r²SCAN run on amorphous InGaZnO4 (cooled at 270 K/ps), O atom (bonded to 1 In and 3 Ga at 1.88 to 2.46 Å), defect-free, quenched sample 4 (remark: such values missed their lab check; a learned potential made the glass) finished: C_Q (e²qQ/h) of ¹⁷O = 3.66 MHz, quadrupolar asymmetry parameter ηQ = 0.13